DFT results

Task: estimate the r²SCAN result for the 19 O atoms (those within 4 Å of the defect) at an O vacancy holding one H (charge -1; as H on metal; the missing O was bonded to 2 In and 1 Ga; nearest metals Zn at 1.7 Å, In at 2.0 Å, In at 2.5 Å, Zn at 3.0 Å and Ga at 3.5 Å) in non-crystalline InGaZnO$_4$ formed by cooling at 270 kelvin per picosecond (remark: not checked against measurements; a learned potential made the glass; it may ionize in a larger cell; metals trap two of the electrons, and in HSE06 such forms are almost never as stable as charge +1; without the cell's charged background, about 0.2 eV higher per unit of positive charge).
Answer: mean initial-state O 1s binding-energy shift (relative to the same atoms without the defect) -0.14 eV

Q: What does r²SCAN give for the 12 O atoms (those within 4 Å of the defect) at interstitial H (charge -1; as H on metal; nearest metals In at 1.7 Å, In at 3.1 Å, In at 3.2 Å, Ga at 3.4 Å and Ga at 3.5 Å) in amorphous In-Ga-Zn-O (In:Ga:Zn = 2:2:1) (remark: not checked against measurements; a learned potential made the glass; usually not the lowest form at this charge; includes a lasting rearrangement of the glass; without the cell's charged background, about 0.2 eV higher per unit of positive charge)?
A: The mean initial-state O 1s binding-energy shift (relative to the same atoms without the defect) is 0.00 eV.

Q: What does PBEsol on HSE06 geometries give for the model's 2 O atoms bonded to three Al and one In in the amorphous Al2O3 in a stack of amorphous Al2O3 on amorphous In3GaZn2O8 (remark: atoms' shifts narrowly missed their lab check; one small model of the interface; includes this model's interface dipole)?
A: The mean initial-state O 1s binding-energy shift (relative to the mean line inside the amorphous In3GaZn2O8) is 0.01 eV, the lowest initial-state O 1s binding-energy shift (relative to the mean line inside the amorphous In3GaZn2O8) is -0.30 eV and the highest initial-state O 1s binding-energy shift (relative to the mean line inside the amorphous In3GaZn2O8) is 0.32 eV.

Q: What does r²SCAN give for the 12 O atoms (those within 4 Å of the defect) at an O vacancy (charge +2; the missing O was bonded to 1 In, 2 Ga and 1 Zn; nearest metals Zn at 2.3 Å, In at 2.6 Å, Ga at 2.8 Å, Ga at 2.9 Å and Ga at 3.1 Å) in amorphous In-Ga-Zn-O (In:Ga:Zn = 1:3:6) (remark: not checked against measurements; a learned potential made the glass; without the cell's charged background, about 0.2 eV higher per unit of positive charge)?
A: The mean initial-state O 1s binding-energy shift (relative to the same atoms without the defect) is 0.00 eV.

Q: What does r²SCAN give for the 13 non-hydroxyl O atoms (those within 4 Å of the defect) at interstitial H (charge +1; as a hydroxyl; nearest metals Zn at 2.2 Å, Zn at 2.5 Å, In at 2.6 Å, In at 2.7 Å and Ga at 2.9 Å) in amorphous In-Ga-Zn-O (In:Ga:Zn = 5:1:6) (remark: not checked against measurements; a learned potential made the glass; without the cell's charged background, about 0.2 eV higher per unit of positive charge)?
A: The mean initial-state O 1s binding-energy shift (relative to the same atoms without the defect) is 0.14 eV.

Task: estimate the r²SCAN result for the 14 non-hydroxyl O atoms (those within 4 Å of the defect) at interstitial H (charge -1; as a hydroxyl; nearest metals In at 2.7 Å, In at 2.7 Å, Ga at 2.9 Å, In at 3.0 Å and In at 3.0 Å) in amorphous InGaO_x (In/Ga = 1/1) (remark: not checked against measurements; a learned potential made the glass; metals trap two of the electrons, and in HSE06 such forms are almost never as stable as charge +1; without the cell's charged background, about 0.2 eV higher per unit of positive charge).
Answer: mean initial-state O 1s binding-energy shift (relative to the same atoms without the defect) -0.08 eV

Task: estimate the r²SCAN result for the 13 O atoms (those within 4 Å of the defect) at an O vacancy (charge +2; the missing O was bonded to 4 In; nearest metals In at 2.3 Å, In at 2.4 Å, In at 2.4 Å, In at 2.8 Å and In at 3.4 Å) in amorphous In-Ga-Zn-O (In:Ga:Zn = 10:1:1) (remark: not checked against measurements; a learned potential made the glass; without the cell's charged background, about 0.2 eV higher per unit of positive charge).
Answer: mean initial-state O 1s binding-energy shift (relative to the same atoms without the defect) 0.18 eV

Task: estimate the r²SCAN result for the 98 O atoms in amorphous In-Ga-Zn oxide (In:Ga:Zn = 3:1:1) (defect-free, quenched sample 2) (remark: not checked against measurements; a learned potential made the glass).
Answer: mean initial-state O 1s binding-energy shift (of the 12 bonded to 2 In and 1 Ga, relative to the mean of all) -0.04 eV, mean initial-state O 1s binding-energy shift (of the 14 bonded to 2 In, 1 Ga and 1 Zn, relative to the mean of all) 0.07 eV, mean initial-state O 1s binding-energy shift (of the 5 bonded to 2 In and 1 Zn, relative to the mean of all) -0.23 eV, mean initial-state O 1s binding-energy shift (of the 6 bonded to 2 In and 2 Zn, relative to the mean of all) 0.12 eV, mean initial-state O 1s binding-energy shift (of the 7 bonded to 3 In, relative to the mean of all) -0.45 eV and mean initial-state O 1s binding-energy shift (of the 13 bonded to 3 In and 1 Ga, relative to the mean of all) 0.21 eV

Task: estimate the PBEsol on HSE06 geometries result for the model's 3 O atoms bonded to two Si in the amorphous HfO2 in a stack of HfO$_2$ on (001) silicon (remark: atoms' shifts narrowly missed their lab check; one small model of the interface).
Answer: mean initial-state O 1s binding-energy shift (relative to the mean line inside the amorphous HfO2) 0.55 eV, lowest initial-state O 1s binding-energy shift (relative to the mean line inside the amorphous HfO2) 0.41 eV and highest initial-state O 1s binding-energy shift (relative to the mean line inside the amorphous HfO2) 0.81 eV

Task: estimate the r²SCAN result for the 11 O atoms (those within 4 Å of the defect) at an O vacancy (charge 0; the missing O was bonded to 1 In, 1 Ga and 1 Zn; nearest metals Ga at 1.4 Å, In at 1.8 Å, Zn at 2.4 Å, Zn at 3.2 Å and Zn at 3.3 Å) in amorphous In-Ga-Zn-O (In:Ga:Zn = 1:1:2) (remark: not checked against measurements; a learned potential made the glass).
Answer: mean initial-state O 1s binding-energy shift (relative to the same atoms without the defect) 0.01 eV

Q: What does r²SCAN give for the 15 non-hydroxyl O atoms (those within 4 Å of the defect) at interstitial H (charge +1; as a hydroxyl; nearest metals Ga at 2.4 Å, Ga at 2.6 Å, Ga at 2.6 Å, Ga at 2.8 Å and Ga at 3.4 Å) in amorphous Ga-Zn oxide (Ga:Zn = 5:1) (remark: not checked against measurements; a learned potential made the glass; includes a lasting rearrangement of the glass; without the cell's charged background, about 0.2 eV higher per unit of positive charge)?
A: The mean initial-state O 1s binding-energy shift (relative to the same atoms without the defect) is 0.23 eV.

Q: What does r²SCAN give for the 12 O atoms (those within 4 Å of the defect) at an O vacancy (charge 0; the missing O was bonded to 1 In and 3 Zn; nearest metals In at 1.3 Å, Zn at 1.7 Å, Zn at 2.4 Å, Zn at 2.6 Å and Zn at 3.5 Å) in amorphous InZnO_x (In/Zn = 1/2) (remark: not checked against measurements; a learned potential made the glass)?
A: The mean initial-state O 1s binding-energy shift (relative to the same atoms without the defect) is 0.06 eV.

Q: What does r²SCAN give for the 10 O atoms (those within 4 Å of the defect) at interstitial H (charge -1; as H on metal; nearest metals In at 1.9 Å, In at 1.9 Å, In at 2.6 Å, In at 2.6 Å and In at 3.8 Å) in glassy In$_2$O$_3$ (remark: not checked against measurements; a learned potential made the glass; usually not the lowest form at this charge; without the cell's charged background, about 0.2 eV higher per unit of positive charge)?
A: The mean initial-state O 1s binding-energy shift (relative to the same atoms without the defect) is -0.14 eV.

Task: estimate the r²SCAN result for the 12 O atoms (those within 4 Å of the defect) at an O vacancy holding one H (charge +1; as H on metal; the missing O was bonded to 1 Ga and 2 Zn; nearest metals Ga at 1.9 Å, Zn at 2.0 Å, Zn at 2.6 Å, Zn at 2.8 Å and Zn at 2.9 Å) in amorphous GaZnO_x (Ga/Zn = 1/5) (remark: not checked against measurements; a learned potential made the glass; includes a lasting rearrangement of the glass; without the cell's charged background, about 0.2 eV higher per unit of positive charge).
Answer: mean initial-state O 1s binding-energy shift (relative to the same atoms without the defect) 0.22 eV

Task: estimate the r²SCAN result for the 11 O atoms (those within 4 Å of the defect) at an O vacancy (charge +2; the missing O was bonded to 2 In, 1 Ga and 1 Zn; nearest metals Ga at 2.1 Å, In at 2.4 Å, In at 2.5 Å, Zn at 2.7 Å and In at 3.0 Å) in amorphous In-Ga-Zn oxide (In:Ga:Zn = 4:2:3) (remark: not checked against measurements; a learned potential made the glass; without the cell's charged background, about 0.2 eV higher per unit of positive charge).
Answer: mean initial-state O 1s binding-energy shift (relative to the same atoms without the defect) 0.37 eV

Q: What does r²SCAN give for the 12 O atoms (those within 4 Å of the defect) at an O vacancy (charge 0; the missing O was bonded to 1 In, 1 Ga and 1 Zn; nearest metals In at 1.9 Å, Zn at 2.0 Å, Ga at 2.0 Å, Zn at 3.2 Å and Zn at 3.3 Å) in amorphous In-Ga-Zn-O (In:Ga:Zn = 1:1:4) (remark: not checked against measurements; a learned potential made the glass; it may ionize in a larger cell)?
A: The mean initial-state O 1s binding-energy shift (relative to the same atoms without the defect) is 0.14 eV.

Q: What does r²SCAN give for the 13 O atoms (those within 4 Å of the defect) at an O vacancy (charge +2; the missing O was bonded to 2 In and 1 Zn; nearest metals In at 2.2 Å, In at 2.5 Å, Zn at 2.7 Å, Ga at 3.4 Å and Ga at 3.5 Å) in amorphous In-Ga-Zn-O (In:Ga:Zn = 1:3:2) (remark: not checked against measurements; a learned potential made the glass; includes a lasting rearrangement of the glass; without the cell's charged background, about 0.2 eV higher per unit of positive charge)?
A: The mean initial-state O 1s binding-energy shift (relative to the same atoms without the defect) is 0.28 eV.

Q: What does PBEsol on HSE06 geometries give for the model's 2 O atoms bonded to one Al, one Ga and one Si in the amorphous Al2SiO5 in a stack of (0001) GaN capped with Al$_2$SiO$_5$ (remark: atoms' shifts narrowly missed their lab check; one small model of the interface)?
A: The mean initial-state O 1s binding-energy shift (relative to the mean line inside the amorphous Al2SiO5) is 0.34 eV, the lowest initial-state O 1s binding-energy shift (relative to the mean line inside the amorphous Al2SiO5) is 0.10 eV and the highest initial-state O 1s binding-energy shift (relative to the mean line inside the amorphous Al2SiO5) is 0.57 eV.

Q: What does PBEsol on HSE06 geometries give for the model's 6 O atoms bonded to two Ge and one Hf in the amorphous HfO2 in a stack of HfO2 on Ge(001) (remark: atoms' shifts narrowly missed their lab check; one small model of the interface)?
A: The mean initial-state O 1s binding-energy shift (relative to the mean line inside the amorphous HfO2) is 1.60 eV, the lowest initial-state O 1s binding-energy shift (relative to the mean line inside the amorphous HfO2) is 1.35 eV and the highest initial-state O 1s binding-energy shift (relative to the mean line inside the amorphous HfO2) is 2.11 eV.

Q: What does r²SCAN give for the 18 O atoms (those within 4 Å of the defect) at an O vacancy holding two H (charge 0; as two H on metals; the missing O was bonded to 3 In and 1 Ga; nearest metals In at 2.2 Å, In at 2.2 Å, In at 2.2 Å, Ga at 2.3 Å and In at 3.1 Å) in amorphous In-Ga-Zn oxide (In:Ga:Zn = 4:1:1) (remark: not checked against measurements; a learned potential made the glass)?
A: The mean initial-state O 1s binding-energy shift (relative to the same atoms without the defect) is 0.03 eV.

Q: What does PBEsol on HSE06 geometries give for the model's 2 O atoms bonded to one Hf and one Si in the amorphous HfO2 in a stack of HfO$_2$/N-incorporated SiO$_2$ on (001) silicon (remark: atoms' shifts narrowly missed their lab check; one small model of the interface; includes this model's interface dipole)?
A: The mean initial-state O 1s binding-energy shift (relative to the mean line inside the amorphous SiO2 on the channel's upper face) is -0.13 eV, the lowest initial-state O 1s binding-energy shift (relative to the mean line inside the amorphous SiO2 on the channel's upper face) is -0.26 eV and the highest initial-state O 1s binding-energy shift (relative to the mean line inside the amorphous SiO2 on the channel's upper face) is -0.01 eV.

Q: What does r²SCAN give for the 13 O atoms (those within 4 Å of the defect) at an O vacancy (charge +2; the missing O was bonded to 3 In and 1 Zn; nearest metals In at 2.2 Å, In at 2.2 Å, In at 2.4 Å, Zn at 2.9 Å and In at 3.6 Å) in amorphous In-Ga-Zn oxide (In:Ga:Zn = 2:1:1) (remark: not checked against measurements; a learned potential made the glass; includes a lasting rearrangement of the glass; without the cell's charged background, about 0.2 eV higher per unit of positive charge)?
A: The mean initial-state O 1s binding-energy shift (relative to the same atoms without the defect) is 0.24 eV.

Task: estimate the r²SCAN result for the 12 O atoms (those within 4 Å of the defect) at an O vacancy (charge +2; the missing O was bonded to 4 Zn; nearest metals Zn at 2.4 Å, Zn at 2.5 Å, Zn at 2.6 Å, Zn at 2.6 Å and Zn at 3.3 Å) in amorphous InZnO_x (In/Zn = 1/3) (remark: not checked against measurements; a learned potential made the glass; includes a lasting rearrangement of the glass; without the cell's charged background, about 0.2 eV higher per unit of positive charge).
Answer: mean initial-state O 1s binding-energy shift (relative to the same atoms without the defect) -0.05 eV

Q: What does r²SCAN give for the 12 O atoms (those within 4 Å of the defect) at an O vacancy holding one H (charge +1; as H on metal; the missing O was bonded to 2 In and 1 Ga; nearest metals In at 2.0 Å, In at 2.4 Å, Ga at 2.4 Å, Ga at 3.2 Å and Zn at 3.5 Å) in amorphous In-Ga-Zn-O (In:Ga:Zn = 3:1:2) (remark: not checked against measurements; a learned potential made the glass; without the cell's charged background, about 0.2 eV higher per unit of positive charge)?
A: The mean initial-state O 1s binding-energy shift (relative to the same atoms without the defect) is 0.07 eV.

Q: What does r²SCAN give for the 16 non-hydroxyl O atoms (those within 4 Å of the defect) at an O vacancy holding two H (charge +2; as one H on metal and a hydroxyl; the missing O was bonded to 4 In; nearest metals In at 2.1 Å, In at 2.2 Å, In at 2.7 Å, In at 3.1 Å and In at 3.5 Å) in amorphous In-Zn oxide (In:Zn = 2:1) (remark: not checked against measurements; a learned potential made the glass; without the cell's charged background, about 0.2 eV higher per unit of positive charge)?
A: The mean initial-state O 1s binding-energy shift (relative to the same atoms without the defect) is 0.18 eV.

Task: estimate the PBEsol on HSE06 geometries result for the model's 4 O atoms bonded to four Al in the amorphous Al2O3 in a stack of Al$_2$O$_3$ film on the As-terminated GaAs(001) substrate (remark: atoms' shifts narrowly missed their lab check; one small model of the interface).
Answer: mean initial-state O 1s binding-energy shift (relative to the mean line inside the amorphous Al2O3) 0.36 eV, lowest initial-state O 1s binding-energy shift (relative to the mean line inside the amorphous Al2O3) 0.18 eV and highest initial-state O 1s binding-energy shift (relative to the mean line inside the amorphous Al2O3) 0.55 eV

Q: What does PBEsol on r²SCAN geometries give for the model's 20 O atoms bonded to two Hf and one Ta in the monoclinic HfO2(001) in a stack of (001)-oriented monoclinic HfO$_2$ between (001)-oriented TaC electrodes (remark: atoms' shifts narrowly missed their lab check; one small model of the interface; the shift's zero is unsure by a few tenths of an eV)?
A: The mean initial-state O 1s binding-energy shift (relative to the mean line 3 to 5.5 Å from the metal in the monoclinic HfO2(001)) is -0.31 eV, the lowest initial-state O 1s binding-energy shift (relative to the mean line 3 to 5.5 Å from the metal in the monoclinic HfO2(001)) is -0.55 eV and the highest initial-state O 1s binding-energy shift (relative to the mean line 3 to 5.5 Å from the metal in the monoclinic HfO2(001)) is -0.01 eV.